{"compound": "gas-phase reaction MoCl4 + H2 → MoHCl3 + HCl", "method": "transition-state theory on CCSD(T)//PBE0-D3(BJ)", "remark": "not checked against measurements; oxidative addition wasn't searched", "log10 of the pseudo-first-order rate constant in s⁻¹ at 100 Pa of co-reactant and 200 °C": -9.7, "log10 of the pseudo-first-order rate constant in s⁻¹ at 100 Pa of co-reactant and 300 °C": -7.1, "log10 of the pseudo-first-order rate constant in s⁻¹ at 100 Pa of co-reactant and 400 °C": -5.3}
{"compound": "gas-phase reaction Ru(EtCp)Et(CO)2 + SiH4 → Ru(EtCp)H(CO)2 + SiH3Et", "method": "transition-state theory on ωB97M(2)//PBE0-D3(BJ)", "remark": "not checked against measurements; oxidative addition wasn't searched", "log10 of the pseudo-first-order rate constant in s⁻¹ at 100 Pa of co-reactant and 200 °C": -32.3, "log10 of the pseudo-first-order rate constant in s⁻¹ at 100 Pa of co-reactant and 300 °C": -26.2, "log10 of the pseudo-first-order rate constant in s⁻¹ at 100 Pa of co-reactant and 400 °C": -21.9}